{"formula": "VB₃", "sg": "R-3m", "xc": "PET-MAD-S 1.6 (machine-learned potential)", "elastic stiffness coefficient c44 [GPa]": 193.5, "isotropic Poisson ratio (VRH)": 0.155, "longitudinal sound speed in the polycrystalline material [km/s]": 10.89, "aggregate shear-wave velocity VS [km/s]": 6.961, "elastic-constant Debye temperature TD [K]": 1118}
{"formula": "AlAg₈", "sg": "I4/mmm", "case": "-1.5% biaxial strain in the (110) plane", "xc": "r2SCAN", "V/N [Å³ per atom]": 17}
{"formula": "MgK₂GeS₄", "sg": "I-42m", "xc": "r2SCAN+D3(BJ)-ATM", "E_form [eV per atom]": -1.3}
{"formula": "RhAgCaH₆", "sg": "F-43m", "case": "-1.5% uniaxial strain along [001]", "xc": "r2SCAN", "strain energy [meV per atom]": 0.496, "tension-positive uniaxial stress [GPa]": -1.109}
{"formula": "Ti3Ru", "sg": "P4/mmm", "xc": "r2SCAN", "phonon contribution to the basal-plane electrical resistivity at 300 K [uOhm cm]": 38.22, "phonon-induced electrical resistivity in the c direction at 300 K [uOhm cm]": 64.50, "electron-phonon coupling strength λ": 1.064, "electronic mean free path at T = 300 K [nm]": 2.363}
{"formula": "AlRh₂Si₂", "sg": "C2/m", "xc": "PBEsol", "calculated energy gap [eV]": 0.0}
{"formula": "ordered Ba₀.₂₅Ca₀.₇₅Se", "sg": "Cmmm", "xc": "r2SCAN+rVV10", "directional harmonic mean hole mass ⟨1/mh*⟩⁻¹ [m_0]": 0.477}
{"formula": "HfMoN2", "sg": "P-6m2", "xc": "r2SCAN+SOC", "N(E) within ~0.4 eV of EF [states/eV per atom]": 0.417}
{"formula": "AlCu₂", "sg": "P2₁/m", "xc": "PBEsol", "N(E) within ~0.2 eV of EF [states/eV per atom]": 0.217}
{"formula": "Al₃PAs₂", "sg": "P3m1", "xc": "PET-OMAD-S (machine-learned potential)", "remark": "without LO-TO splitting", "highest phonon wavenumber at q = 0 (without LO–TO splitting) [cm^-1]": 424}
{"formula": "CdCu₂SiS₂Te₂", "sg": "C2", "case": "+2% uniaxial strain along [001], other dimensions held", "xc": "HSE06", "remark": "without LO-TO splitting", "highest phonon wavenumber at q = 0 (without LO–TO splitting) [cm^-1]": 474}
{"formula": "Hg₂Cd₃MgS₆", "sg": "P3m1", "case": "+1.6% uniaxial strain along [11-20]", "xc": "B3LYP", "lowest q = 0 optical phonon frequency ν_opt (minus sign if imaginary) [cm^-1]": 23.68}
{"formula": "ordered CdSi₀.₅Ge₀.₅PBi", "sg": "C2", "xc": "BEEF-vdW", "E_form [eV per atom]": 0.1}
{"formula": "NiTaGe", "sg": "P6₃mc", "xc": "HSE06", "V/N [Å³ per atom]": 14}
{"formula": "BeCu2SnTe4", "sg": "I-4", "xc": "HSE06", "calculated smallest valence-to-conduction band gap at the same k-point [eV]": 1.108, "directional harmonic mean hole mass ⟨1/mh*⟩⁻¹ [m_0]": 0.219}
{"formula": "Cu₃ZnMg₂", "sg": "R-3m", "xc": "PBEsol", "ρ(300 K) [uOhm cm]": 5}